Simulation summary

## aqueous conversion of [TaO(C5H7O2)2(OH)] (distorted octahedral, singlet, ligand bound by 4 carbonyl O) to [Ta(C5H7O2)2(OH)3] (capped octahedral, singlet, ligand bound by 4 carbonyl O), balanced by liquid water; ligand, in any protonation state: acetylacetonate
PBE0-D3(BJ)/SMD//B3LYP-D4 with no outer waters results
remark: not checked against measurements
standard Gibbs energy change (ΔG°, 25 °C): 27.8 kJ/mol

## free-standing (201) slab of antipolar orthorhombic (Pbca) Hf0.5Zr0.5O2 with 8 cation layers, indices in the a, b, c = 10.0, 5.2, 5.1 Å setting, Hf/Zr alternating plane by plane, after adsorption of 6 H2O per side per 75 Å² cell
r²SCAN+rVV10 results
remark: not checked against measurements; some molecules are loosely bound and turn easily; sensitive to the arrangement of H
effective coordination number (ECoN) of cation layer 7 from the higher-vacuum-level surface: 6.9
effective coordination number (ECoN) of cation layer 8 from the higher-vacuum-level surface: 6.3

## bare (111)-oriented platinum surface, ordered monolayer of the phosphonic acid C4H11O3P (R-PO(OH)2 → RPO3* + H2, R = butyl), 1-molecule cell, 3.75 molecules/nm²
r²SCAN+rVV10 on rev-vdW-DF2 geometries results
remark: not checked against measurements
average reaction energy per adsorbate (uncoated surface and gas as reference, negative = favourable): -0.28 eV
work function of the unfunctionalized surface: 5.85 eV

## CF4 adsorbate on bixbyite Y2O3(111) bearing 3.1 bridging F per nm² from fluorination, intact molecule, surface coverage 0.52 nm^-2
HSE06-D3//r²SCAN+rVV10 results
remark: not checked against measurements
E_slab+ads − E_slab − E_ads,free: -0.35 eV

## Ir(111) with no preadsorbed species, band of the symmetric C-H stretch of CH2 bonded to two C (2 modes per cell) at the reacting site after the step Ru(EtCp)2 → C14H17Ru* + H* (Ru(EtCp)2 dissociates at a C-H bond of an ethyl's CH3), slab model with a cell area of 1.0 nm²
DFT (PBEsol) results
remark: such values missed their lab check in r2SCAN+rVV10; the product may have lower forms
harmonic freq. (intensity-weighted avg.): 2893 cm-1

## Mo (space group Im-3m), interstitial Cl at the ⟨100⟩ edge dislocation, Burgers vector ⟨100⟩, line along ⟨011⟩, glide plane (011), one defect per 8.9 Å of line
RPBE on PBEsol geometries results
remark: the same calculation in r2SCAN missed its lab check in other metals
dislocation binding energy Eb (Eb > 0 means attraction): 6.12 eV

## a-InGaZnO4 surface at a coverage of 6.9 OH/nm², band of the O-H stretch of weakly hydrogen-bonded OH bonded to Ga and W (one mode per cell) at the reacting site after the step O-H* + WF6 → O-WF5* + HF, slab model with a cell area of 1.2 nm²
DFT (PBEsol) results
remark: such values missed their lab check in r2SCAN+rVV10; one small patch, and a learned potential made the glass; the product may have lower forms
harmonic normal-mode frequency: 3515 cm-1

## reaction of SiH2(NH2)2 with H2O in water to give SiH(OH)(NH2)2 and H2, undissociated solutes at 1 mol L⁻¹ in pure water, no explicit solvent molecules
ωB97M-V/C-PCM//B3LYP-D4 results
remark: checked against only a few measurements
ΔrG(25 °C): -95.6 kJ/mol